Simulation summary

According to r²SCAN, O₃SZn₄ [I4̄2m, No. 121] has a volume of 13 Å³ per atom.
According to r²SCAN+D3(BJ), AlSe [P63mc] has a volume of 25 Å³ per atom.
According to SevenNet-l3i5 (machine-learned potential), SSbSc₂ [R3̄m, No. 166] has a volume of 22 Å³ per atom.
According to GGA-PBEsol, CsCl-type CaPd has a volume of 21 Å³ per atom.
According to GGA-PBEsol, Al₃SnV₁₂ [Fm3̄, No. 202] has a volume of 14 Å³ per atom.
According to r²SCAN, Al₄Co₅NiTa₂ [I4/mmm, No. 139] has a volume of 12 Å³ per atom.
According to GGA-PBEsol, orthorhombic LaYO3 [Pnma] has a volume of 15 Å³ per atom.
According to GGA-PBEsol, Ge4RuP4 [P1] has a volume of 18 Å³ per atom.